Simulation summary

With HISS, we obtain for substitutional F at the O site in a-InGaZnO with In:Ga:Zn = 1:3:2 (on the oxygen site formerly bound to gallium at 1.79 Å, zinc at 1.94 and 2.10 Å and indium at 2.41 Å) (remark: a learned potential made the glass; not checked against measurements; one site in one model) a Fermi level, counted upwards from the conduction band minimum, at which the ion takes two electrons and parts into a neutral O vacancy and a distant ion (charge +1) of -0.38 eV.